DFT results

Compound, Symmetry, Method, Remark, net spin moment [μB per atom]
AuSb7Te16F48, P1, r2SCAN+rVV10, -, 0.00
monoclinic Mo9O26, P2/c, r²SCAN, -, 0.00
ScCrC2, P6_3/mmc, r2SCAN+rVV10, -, 0.00
Ba8Zn7Pd(CO3)8F16, P-6, r²SCAN, -, 0.00
Sr4HfO6, R-3c, r²SCAN, -, 0.00
SrIrBe, P4/nmm, r2SCAN+rVV10, -, 0.00
Na4Sn3S8, C2/c, r²SCAN, -, 0.00
CdIn2Se4, I-42m, r²SCAN, -, 0.00
La3HgBr3, Pm-3m, r2SCAN+rVV10, -, 0.00
Mn16Rh15AgSi16, Cm, r²SCAN, -, 1.27
Sr2Co2I, P6_3/mmc, r²SCAN, the magnetic order is undecided, 0.00
Ag8GaAl7O16, P-3m1, HSE06, -, 0.00
Cu2TiTe3, C2/m, r2SCAN+rVV10, -, 0.00
La17MnSn6O36, P1, HSEsol, the magnetic order is undecided, 0.07
Sc2CoCuSn2, P3m1, r²SCAN, -, 0.00
BaCu2Ga3, Cmcm, r²SCAN, -, 0.00
RbAuI3, C2/m, r2SCAN+rVV10, -, 0.00
rock-salt CaO, Fm-3m, r²SCAN, -, 0.00
BaSeF6, R-3m, r²SCAN, -, 0.00
Lu3SeS2, P-3m1, r²SCAN, -, 0.00
HfZr15O32, P1, r2SCAN0, -, 0.00
Li7FeTa8O24, P1, HSEsol, the magnetic order is undecided, 0.00
FeSi31B16P16, C2, r²SCAN, -, 0.00
ZnTi2V2N3, P6_3/mmc, r²SCAN, -, 0.00